BaCu2Sb2(100) (P4/nmm), 4.6 Å thick film | r²SCAN+SOC | average DOS within approximately ±0.2 eV of the Fermi level: 0.399 states/eV per atom
Ir3Si(101) (I4/mcm), 6.6 Å thick film | vdW-DF2 | average DOS within approximately ±0.2 eV of the Fermi level: 0.877 states/eV per atom
Ta2Mo (C2/m) | N12 | average DOS within approximately ±0.2 eV of the Fermi level: 0.854 states/eV per atom
Ca3Sn (P63/m) | r²SCAN+D3(BJ) | average DOS within approximately ±0.2 eV of the Fermi level: 0.297 states/eV per atom